[r2SCAN+rVV10] amorphous SiO₂ with free OH (rearranged, 5.5 HCl adsorbed per nm²), 1.45 nm² supercell (remark: a rebuilt layer, which a real surface needn't reach; one patch of a glass that a learned potential made): mean Cl-Si bond length for added Cl bonded to 1 Si = 2.018 Å